A nanosheet of SnGeC2 was studied in PBE+D3(BJ), where its conduction band minimum below the vacuum level equals 2.95 eV.

Within PBEsol+D3(BJ), a sheet of Janus SnSSe (space group P3m1) (2 layers) (remark: doubtful) is found to have a VBM depth below vacuum of 5.77 eV.

Neutral hydrogen in an interstitial position in Sn2Si4C5Ge (space group P3m1) (36-atom simulation cell, with respect to the elemental phases) was studied in SCAN (remark: doubtful: it includes the strain energy of another functional's geometry), where its defect formation energy equals 0.52 eV.

A nanosheet of Hf2TiS3Se3 (space group Cm) (thickness of 2 layers) was studied in HSE06, where its calculated energy band gap equals 0.98 eV.

CoNiAl2 (001) (space group P21) (d_slab = 13.7 Å) was studied in WC, where its electron work function equals 4.33 eV.

Neutral antisite palladium on the germanium sublattice in Ti4PdPt3Ge4 (space group P-43m) (simulation box of 24 atoms) was studied in vdW-DF-C09, where its calculated width of the largest electronic gap close to EF equals 0.246 eV and its calculated gap between the highest occupied and lowest unoccupied levels equals 0.000 eV.

Within LDA, fluorite-type cobalt disilicide (111) (space group Fm-3m) (d_slab = 6.2 Å) is found to have an average DOS within approximately ±0.2 eV of the Fermi level of 0.580 states/eV per atom.

A nanosheet of TaS2 (tantalum disulfide) (space group R-3m) (thickness of 4 layers) was studied in rev-vdW-DF2, where its cleaving energy equals 0.43 J/m^2.

Within LDA, a nanosheet of GeBiInTe4 (in-plane strain εxx = εyy = +1%) (remark: doubtful) is found to have a conduction band minimum below the vacuum level of 4.82 eV.

Within LDA (VWN), the (001) facet of WGe2 (tungsten digermanide) (space group I4/mmm) (d_slab = 16.6 Å) (remark: doubtful: it includes the strain energy of another functional's geometry) is found to have a surface formation energy of 1.95 J/m^2.

Within RPBE, the (110) surface of ZrTiSi4 (space group F222) (6.4 Å film) (remark: doubtful: it includes the strain energy of another functional's geometry) is found to have a surface formation energy of 1.81 J/m^2.

Within r2SCAN, the (110) surface of Ti2ZnSn (space group Pmmm) (11.8 Å film) is found to have an average DOS within approximately ±0.2 eV of the Fermi level of 0.975 states/eV per atom.